Computed values

* gas-phase dissociative ionization e⁻ + C5Me5H → C9H13⁺ (SMILES CC1=C(C)C(C)=C(C)[CH]1) + CH3 + 2 e⁻, parent molecule: pentamethylcyclopentadiene: PBE0-D3(BJ)//ωB97X-D3(BJ) (remark: a ground state's spin is unsure) thermochemical threshold energy at 0 K 9.77 eV
* one chromium atom on free-standing monolayer 1H-MoS2 with oxygen in place of one sulfur of the upper face, where it lands from above: r2SCAN+rVV10 Bader charge of Cr 0.81 e, Hirshfeld moment of Cr 4.59 μB, net spin moment 6 μB, shortest Cr-O distance 2.07 Å, shortest Cr-S distance 2.48 Å, shortest Cr-Mo distance 2.92 Å
* reaction TiCpCl3* → TiCpCl2* + Cl* on Si-terminated C54-TiSi2(111): RPBE//rev-vdW-DF2 energy of the transition state relative to the gas-phase reactant 1.44 eV
* hcp Ru(0001) / one sheet of graphene / CsCl-type NiAl(110) junction, listed from the bottom up, matched at 15:18:8 surface cells, strained by up to 2.6%, each crystal's close-packed rows turned from the last one's by 18° then 19°, taking the sheet's zigzag rows: LAK + Landauer transport (remark: the same calculation in r2SCAN missed its lab check on sharp joins of pure metals; an idealized interface; a lower structure may exist) specific resistance 7.37 fΩ m², mean electron reflection probability (incident from the lower Ru) 92.8 %, mean electron reflection probability (incident from the upper NiAl) 88.0 %, Landauer conductance per area 0.1228 ×10¹⁵ S/m²
* a-In-Ga-O (cation ratio In:Ga = 3:1), O atom (bonded to 2 In and 1 Ga; 2.58 Å from the defect) at an O vacancy (charge +2; the missing O was bonded to 2 In and 2 Ga; nearest metals In at 2.2 Å, Ga at 2.4 Å, In at 2.5 Å, Ga at 2.6 Å and Ga at 3.4 Å): DFT-r2SCAN (remark: such values missed their lab check; a learned potential made the glass; includes a lasting rearrangement of the glass) quadrupole coupling C_Q of ¹⁷O 5.03 MHz, field-gradient asymmetry η 0.10
* wurtzite GaN (space group P63mc), Ir on Ga's site, net spin 2 μB at charge 0 and 3 μB at charge -1: DFT-r2SCAN (remark: this method missed its lab check) transition level above valence band (0/-1) 2.10 eV, transition level below conduction band (0/-1) 0.27 eV
* gas-phase reaction PtF4 → PtF3 + F: CCSD(T)//PBE0-D3(BJ) (remark: not checked against measurements; the program warned about an electronic state; spin-orbit coupling is treated only roughly) reaction enthalpy at 298 K 244.5 kJ/mol
* a-In-Ga-O (cation ratio In:Ga = 1:5), O atom (bonded to 1 In and 2 Ga; 3.32 Å from the defect) at an O vacancy (charge 0; the missing O was bonded to 3 Ga; nearest metals Ga at 1.5 Å, Ga at 1.8 Å, Ga at 2.1 Å, Ga at 3.2 Å and Ga at 3.5 Å): LAK on r2SCAN geometries (remark: such values missed their lab check; a learned potential made the glass) quadrupole coupling C_Q of ¹⁷O 4.43 MHz
* wurtzite BeO with 33.3% Zn on the cation sublattice, stress-free, one quasi-random Be32Zn16O48 cell: DFT-HSE06 (remark: not checked against measurements) lattice constant a 2.874 Å, lattice constant c 4.651 Å
* Ge (space group Fd-3m), Sn dopant on the Ge lattice site at the Shockley partial with 90° between its line and Burgers vector, Burgers vector 1/6⟨112⟩, line along ⟨110⟩, glide plane (111), core structure: glide set, with the double-period reconstruction, one defect per 16.1 Å of line: DFT-r2SCAN (remark: this method missed its lab check in Si) binding energy to the dislocation (positive if they attract, Fermi level 0.02 eV above the valence band) 0.36 eV, binding energy to the dislocation (positive if they attract, Fermi level 0.24 eV above the valence band) 0.36 eV
* GaMe3 adsorbed on amorphous HfO2 with 6.7 OH per nm², coverage 0.84 per nm², intact: HSE06-D3//r2SCAN+rVV10 (remark: not checked against measurements; one small patch, and a learned potential made the glass) adsorption energy (negative if bound) -1.23 eV
* Rh3LaB2 (space group P6/mmm), r2SCAN structure: HSE06 + Boltzmann transport with a constant mean free path (remark: not checked against measurements) transverse orbital magnetoresistance Δρ/ρ (averaged over three axes, with field times mean free path at 100 T nm) 0.77 %, transverse orbital magnetoresistance Δρ/ρ (averaged over three axes, with field times mean free path at 1000 T nm) 34 %, longitudinal orbital magnetoresistance Δρ/ρ (averaged over three axes, with field times mean free path at 100 T nm) 0.35 %, longitudinal orbital magnetoresistance Δρ/ρ (averaged over three axes, with field times mean free path at 1000 T nm) 9.9 %
* Mo, substitutional S atom (SMo): DFT-PBEsol (remark: a doubtful electronic state; this method missed its lab check) relaxation volume -3.6 Å³, slope of the formation energy with tensile biaxial strain in the (110) plane (minimum over orientations) 68 meV/%, slope of the formation energy with tensile biaxial strain in the (110) plane (maximum over orientations) 70 meV/%, slope of the formation energy with tensile strain under uniaxial stress along [100] (minimum over orientations) 30 meV/%, slope of the formation energy with tensile strain under uniaxial stress along [100] (maximum over orientations) 32 meV/%
* dissociation of gaseous AlH(OH)2⁻ into AlH(OH)⁻ and OH: ωB97M-V//ωB97X-D3(BJ) (remark: not checked against measurements; the ion is at best metastable) dissociation energy at 0 K 4.31 eV
* amorphous Al2O3 surface with an OH density of 7.2 nm⁻², reaction O-H* + Ru(tmm)(CO)3 → O-Ru(CO)3(tmm·H)* (Ru(tmm)(CO)3 = tricarbonyl(trimethylenemethane)ruthenium) at a full inhibitor layer of acetic acid (bound by AcOH + OH* → C2H3O2* + H2O; 5.4 per nm²), less one molecule per cell,, 1.11 nm² cell, gas at 10 Pa: transition-state theory on r2SCAN+rVV10 (remark: not checked against measurements; one patch of a glass that a learned potential made; the reference layer relaxed to a lower form; the slab has a lower form; with estimated vibrations) log10 of the prefactor of the reaction from the adsorbed state in s⁻¹ (250 °C) 12.0, log10 of the rate constant of the reaction from the adsorbed state in s⁻¹ (250 °C) -5.5
* hydroxylated monoclinic ZrO2(-111) with 4.5×10¹⁴ cm⁻² bridging OH groups, reaction O-H* + O-Hf(NEtMe)3* → (O)2Hf(NEtMe)2* + HNEtMe (later ligand exchange; following O-H* + Hf(NEtMe)4 → O-Hf(NEtMe)3* + HNEtMe; the grafted Hf is bonded to two O of the surface), 1.33 nm² cell: RPBE//r2SCAN+rVV10 (remark: r2SCAN+rVV10 missed its lab check on barriers) activation barrier 0.69 eV, reverse barrier (from the adsorbed products) 0.48 eV